Formula & Symmetry & System & Theory & Remark & Electron work function [eV] \\
\hline
intermetallic MgScGa(10-10) slab & No. 194 & film thickness 8.2 Å & HSE12s & - & 3.9 \\
RhCo2Pt & - & (100) film, about 7 Å thick, with Ni for the outermost Co & HISS & doubtful & 4.6 \\
Y4ZnC2Bi(11-20) slab & No. 187 & film thickness 3.6 Å & DFT-HSE06 & - & 2.3 \\
SnBiSbTe4 & - & neutral Te-on-Sb antisite in a sheet, 28-atom cell & DFT-r2SCAN & doubtful & 4.8 \\
intermetallic MgY2Au(110) slab & No. 123 & film thickness 10.4 Å & DFT-HSE06 & - & 3.6 \\
YNiGa & Pnma & (010) surface, 8.5 Å film & rev-vdW-DF2 & - & 3.8 \\
intermetallic Mg2Y3(110) slab & No. 123 & film thickness 10.4 Å & DFT-HSE06 & - & 3.3 \\
Mg2IrZn2 & C2/c & (001) surface, 9.9 Å film & DFT-HSE06 & - & 3.9 \\
yttrium palladium silicide (YPd2Si) & No. 194 & (10-10) surface plane, film thickness 3.7 Å & HISS & - & 3.5 \\
Cu2SnS3 & Imm2 & (010) surface, 11.4 Å film & DFT (LDA) & - & 5.1 \\
barium cobalt silicide (BaCo2Si2) & - & (101) thin film, ~11 Å thick, indexed on the ordered crystal's axes, outermost Si replaced by As & DFT-PBEsol & - & 4.3 \\
intermetallic MgLa2(100) slab & No. 63 & film thickness 3.8 Å & DFT-r2SCAN & - & 2.9 \\
cobalt tin germanide (Co2SnGe) & No. 14 & (001) surface plane, film thickness 13.4 Å & DFT-HSE06 & - & 4.6 \\
intermetallic Ti2Ga5(100) slab & No. 127 & film thickness 9.0 Å & PBEsol+D3(BJ)+SOC & - & 3.9 \\
ZrNi2Si2 & I4/mmm & (100) surface, 7.5 Å film & DFT-HSE06 & - & 4.6 \\
intermetallic Ta5Rh4Pd(110) slab & No. 123 & film thickness 8.0 Å & DFT-r2SCAN & - & 4.4 \\